Simulation summary

CdBiS2Br (C2/m), (100) surface, 13.3 Å film
functional: DFT (PBEsol)
E$_{vac}$ − E$_{CBM}$: 4.21 eV

Cd2ZnTe3 (P3m1), (11-20) surface, 9.2 Å film
functional: rev-vdW-DF2
E$_{vac}$ − E$_{CBM}$: 4.13 eV

SnSi$_{2}$Ge$_{3}$ (P3m1), (11$\bar{2}$0) surface plane, 8.1 Å film, hydrogen-capped
functional: r2SCAN meta-GGA
E$_{vac}$ − E$_{CBM}$: 3.26 eV

Sr$_{2}$Ca$_{2}$SiGe (Pmn2$_{1}$), (100) surface plane, 9.8 Å film
functional: DFT (PBE)
E$_{vac}$ − E$_{CBM}$: 1.52 eV

MgZnO2 (P4/mmm), (110) surface, 4.2 Å film
functional: PBE+D4
E$_{vac}$ − E$_{CBM}$: 3.28 eV

rocksalt barium monoselenide, (001) surface plane, 6.6 Å film
functional: PBEsol+SOC
E$_{vac}$ − E$_{CBM}$: 2.22 eV
lab value: BaSe (cubic, Fm-3m): electron affinity 0.95 eV (298 K)

CdZnS$_{2}$ (P6$_{3}$mc), (10$\bar{1}$0) surface plane, 10.4 Å film
functional: DFT (PBE)
E$_{vac}$ − E$_{CBM}$: 4.45 eV

rock-salt BaTe (Fm-3m), (110) surface, 7.5 Å film
functional: HSE06@PBE
E$_{vac}$ − E$_{CBM}$: 2.42 eV
lab value: BaTe (cubic, Fm-3m): electron affinity 1.43 eV (298 K)